{"compound": "CoPd₄Ni₃ intermetallic", "space_group": "P3m1", "system": "(112̄0) face, 3.9 Å film", "method": "GGA-PBEsol", "work function [eV]": 4.74}
{"compound": "uranium vanadium carbide UVC₂", "space_group": "Pnma", "system": "(100) face, 8.3 Å film", "method": "GGA-PBEsol", "work function [eV]": 3.50}
{"compound": "MgRuNiGa intermetallic", "space_group": "F4̄3m", "system": "(110) face, 6.3 Å film", "method": "optB86b-vdW", "work function [eV]": 4.52}
{"compound": "InSnSe3", "system": "neutral Sn vacancy in a sheet, 30-atom cell", "method": "DFT-LDA", "work function [eV]": 5.94}
{"compound": "mercuric iodide (HgI₂)", "system": "In on the Hg site in a sheet, 1 in 8", "method": "GGA-PBEsol", "remark": "doubtful", "work function [eV]": 4.76}
{"compound": "RhPt intermetallic", "space_group": "I4₁/amd", "system": "(110) face, 8.2 Å film", "method": "HSE12s", "work function [eV]": 4.58}
{"compound": "HfPd4Zn5", "space_group": "P4/mmm", "system": "(110) surface, 8.7 Å film", "method": "HSE", "work function [eV]": 4.45}
{"compound": "SrAu2AgGe", "space_group": "Imm2", "system": "(100) surface, 8.8 Å film", "method": "AM05", "work function [eV]": 3.50}